Simulation summary

compound; symmetry; case; method; remark; result
niobium subnitride; P3̄1m; lanthanum substituting for niobium; r²SCAN; -; "La Bader charge 1.05 e; local magnetic moment on La 0 μ_B; trace of the relaxation volume tensor 12.2 Å^3; minimum La-N distance 2.36 Å"
La_W substitutional defect in amorphous Ni₅₅W₄₅; -; average over sites; r²SCAN; a learned potential made the glass; "net Bader charge of La 1.03 e; V_Bader(La) 18.0 Å^3; La magnetic moment 0 μ_B; distance from La to its nearest neighbor 2.63 Å"
hexagonal lanthanum(III) oxide; P3̄m1; nitrogen substituting for oxygen next to silicon substituting for lanthanum, charge state +2, at the O site coordinated by 4 La at 2.37–2.45 Å; r²SCAN; -; "mean Bader charge on 2 La atoms at 3.3 Å from the defect centre 2.10 e; Bader charge of one La atom 3.4 Å from the defect center 2.08 e; Bader charge of one O atom 3.5 Å from the defect center -1.37 e; Bader charge of one O atom 3.6 Å from the defect center -1.38 e; Bader charge of one O atom 3.7 Å from the defect center -1.44 e; Bader charge of one La atom 3.8 Å from the defect center 2.11 e"
trimolybdenum silicide; Pm3̄n; vacancy-assisted lanthanum migration, Mo-site substitutional–vacancy pair, vacancy also on the Mo site; r²SCAN; -; "Bader charge of La in the lowest-energy configuration 1.05 e; magnetic moment of the lanthanum atom in the minimum-energy configuration 0 μ_B; ground-state relaxation volume 5.5 Å^3; closest La-Si contact in the lowest-energy structure 2.76 Å; closest La-Mo contact in the lowest-energy structure 2.92 Å"